Calculated properties

interstitial W in a-SiCN:H with 21 at.% H, charge state 0, averaged over cells by r²SCAN (remark: the glass is a bond-switching model) → Bader charge of W at the transition state of migration 1.01 e, saddle-point net spin moment for migration 1 Bohr magnetons, nearest-neighbor distance of W at the transition state of migration 2.04 Å, E_strain of the glass (transition state of migration) 5.56 eV
W(110)-(2×1)-O (θ = 1/2, 3-fold hollow sites), surface W atom (bonded to O and 10 W, and to N of the adsorbate; 1.0 Å below the adsorbate-free surface's top heavy atom; one of 2 alike) beside the adsorbed product of the step Ti(NMe2)4 → Ti(NMe2)3* + NMe2*, surface coverage 0.88 nm⁻² by r2SCAN on r2SCAN+rVV10 geometries (remark: the product may have lower forms) → ground-state q_Bader(W) 0.49 e, q_Bader(W) with the core hole (hole charge included) -0.07 e